Simulation summary

According to r2SCAN meta-GGA, oxygen at the coincidence-lattice interface between the (111) face of Cu and the (110) face of W (energetically preferred site, coverage of one solute per 1.11 nm², surface cells matched 10:8, misorientation 5.3°, W in-plane strains -0.3% and -2.3%) (remark: an idealized interface, with no sites tried inside the W) has a shortest O-W distance from the solute of 2.00 Å, a shortest O-Cu distance from the solute of 2.14 Å, a Bader charge of the O solute of -1.18 e and a Voronoi volume of the O solute of 11.8 Å³.